First-principles data

Calculations on CoCu2 (P2/m) with SevenNet-0 (machine-learned potential) (remark: without LO-TO splitting) yield a top zone-centre optical mode of 241 cm-1. With MACE-MPA-0 (machine-learned potential), we obtain for LaFeCoB2 (I-4m2, #119) (remark: without LO-TO splitting) a top zone-centre optical mode of 556 cm-1. Calculations on Sr2HfS4 (Pbam, #55) with PET-MAD-S 1.6 (machine-learned potential) (remark: without LO-TO splitting) yield a top zone-centre optical mode of 348 cm-1. With rVV10, we obtain for SrGe2P2 (R-3m, #166) (remark: without LO-TO splitting) a top zone-centre optical mode of 299 cm-1. Calculations on MoGeO4 (I41md) with PET-OMat-S (machine-learned potential) (remark: without LO-TO splitting) yield a top zone-centre optical mode of 773 cm-1. With EAM (force field), we obtain for Ti2Co2Pd (P4/mbm, #127) (remark: without LO-TO splitting) a top zone-centre optical mode of 359 cm-1. Calculations on CoIn8 (P-62m, #189) with DFT (PBEsol) (remark: without LO-TO splitting) yield a top zone-centre optical mode of 184 cm-1. Calculations on Ti2CoPd (P4/mmm) with DFT (PBEsol) (remark: without LO-TO splitting) yield a top zone-centre optical mode of 280 cm-1. Calculations on VWGe4 (P4/mmm) with DFT (PBEsol) (remark: without LO-TO splitting) yield a top zone-centre optical mode of 261 cm-1. Calculations on PtNi2Cu3 (R-3m, #166) with MACE-MPA-0 (machine-learned potential) (remark: without LO-TO splitting) yield a top zone-centre optical mode of 249 cm-1. With PET-MAD-S 1.6 (machine-learned potential), we obtain for W2Rh3Zn (P4/mmm, #123) (remark: without LO-TO splitting) a top zone-centre optical mode of 235 cm-1. With rVV10, we obtain for InGaSe3 (Cmc21) (remark: without LO-TO splitting) a top zone-centre optical mode of 254 cm-1. Calculations on RbAlO2 (I-42d, #122) with DFT (PBEsol) (remark: without LO-TO splitting) yield a top zone-centre optical mode of 857 cm-1. Calculations on CoPSe (Pca21, #29) with MACE-MPA-0 (machine-learned potential) (remark: without LO-TO splitting) yield a top zone-centre optical mode of 347 cm-1. With DFT (PBEsol), we obtain for Rb2NiH4 (I4/mmm, #139) (remark: without LO-TO splitting) a top zone-centre optical mode of 1841 cm-1. With PET-OMAD-S (machine-learned potential), we obtain for CaZnPH (R-3m, #166) (remark: without LO-TO splitting) a top zone-centre optical mode of 1256 cm-1. Calculations on ZrW4Mo5 (P4/mmm) with EAM (force field) (remark: without LO-TO splitting) yield a top zone-centre optical mode of 242 cm-1. Calculations on Pd5Te2 (C2/m) with DFT (PBEsol) (remark: without LO-TO splitting) yield a top zone-centre optical mode of 191 cm-1. With PET-OMat-S (machine-learned potential), we obtain for MnFe2Ni (R-3m, #166) (remark: without LO-TO splitting) a top zone-centre optical mode of 265 cm-1. Calculations on Ti6SnSb2 (P-62m) with PET-OMAD-S (machine-learned potential) (remark: without LO-TO splitting) yield a top zone-centre optical mode of 311 cm-1. With DFT (PBEsol), we obtain for Hf2CuZn6 (P-3m1, #164) (remark: without LO-TO splitting) a top zone-centre optical mode of 278 cm-1. With MACE-MPA-0 (machine-learned potential), we obtain for LaYP2 (R-3m, #166) (remark: without LO-TO splitting) a top zone-centre optical mode of 284 cm-1. With SevenNet-l3i5 (machine-learned potential), we obtain for BaSe2S (P-421m) (remark: without LO-TO splitting) a top zone-centre optical mode of 297 cm-1. With PET-MAD-S 1.6 (machine-learned potential), we obtain for LaYGeSe (R3m, #160) (remark: without LO-TO splitting) a top zone-centre optical mode of 183 cm-1.